Calculated properties

Calculations on W4S5Se3 (space group P3m1) (-2% biaxial strain in the (0001) plane) with DFT-PBE yield a hole mass (harmonic mean over directions) of 1.182 m_e.
With PBEsol+D3, we obtain for the potassium lanthanum tin oxide KLaSn2O6 (space group I-42m) (-2.25% equibiaxial strain in (001)) a hole mass (harmonic mean over directions) of 1.301 m_e, an energy relative to the unstrained cell of 11.66 meV/atom and a mean in-plane stress, positive in tension of -6.449 GPa.
Calculations on ZrSi2N4 (space group P21/m) (in the GeSi2N4 lattice) with DFT-PBEsol yield a hole mass (harmonic mean over directions) of 1.555 m_e.
With DFT-PBE, we obtain for the yttrium scandium indium nitride Y2ScInN4 (space group P2/m) a hole mass (harmonic mean over directions) of 0.417 m_e.
Calculations on the lithium silver fluoride LiAgF2 (space group R-3m) (-3% uniaxial deformation along [1-100]) with DFT (r2SCAN) yield a hole mass (harmonic mean over directions) of 1.089 m_e, an energy relative to the unstrained cell of 2.800 meV/atom and a uniaxial stress, positive in tension of -2.553 GPa.
Calculations on the lead cadmium sulfide PbCdS2 (space group R3m) with DFT-PBE yield a hole mass (harmonic mean over directions) of 0.981 m_e.
Calculations on CdZnW2O8 (space group P2) (+2.4% uniaxial strain along [100]) with TPSS (remark: doubtful) yield a hole mass (harmonic mean over directions) of 1.060 m_e.
Calculations on Pb2ZrTiO6 (space group P4mm) with DFT-PBE yield a hole mass (harmonic mean over directions) of 0.529 m_e.
Calculations on zirconium titanate (space group Cmmm) with vdW-DF-C09 yield a hole mass (harmonic mean over directions) of 1.849 m_e.
Calculations on niobyl arsenate (space group P4/nmm) (-2% uniaxial deformation along [110]) with DFT-PBE (remark: doubtful) yield a hole mass (harmonic mean over directions) of 2.101 m_e.
With DFT-PBEsol, we obtain for K2La2Si3O10 (space group I4/mmm) a hole mass (harmonic mean over directions) of 1.346 m_e, a shear modulus (Hill average) of 70.61 GPa, a Young's modulus (Hill average) of 177.6 GPa, an elastic constant C11 of 255.2 GPa and an elastic constant C12 of 122.0 GPa.
Calculations on the lithium mercury iodide Li2HgI4 (space group I-4) with MS2 yield a hole mass (harmonic mean over directions) of 0.766 m_e.